{"formula": "Fe2Rh5Pt", "sg": "I4/mmm", "case": "+3% biaxial strain in the (001) plane, other dimensions held", "xc": "DFT-r2SCAN", "average distance from each atom to its closest neighbor [Å]": 2.725, "shortest Rh nearest-neighbour distance [Å]": 2.725, "distance from rhodium to the furthest atom in its first coordination sphere [Å]": 2.768}